{"compound": "diamond cubic elemental silicon", "space_group": "No. 227", "system": "Co_Si, charge -2, spin 3/2, about Td symmetry, nucleus: Si with 1 Co at 2.31 Å and 3 Si at 2.34 to 2.35 Å, 2.31 Å from the atom with the most spin, mean of 4 alike", "method": "HSE06", "remark": "sensitive to the k-mesh; rough, as it's sensitive to the k-mesh; the isotropic part lacks core polarization", "weakest principal silicon-29 hyperfine coupling [MHz]": -1.31, "middle principal silicon-29 HFC value by magnitude [MHz]": -1.31, "²⁹Si principal hyperfine coupling constant of largest magnitude [MHz]": -4.52}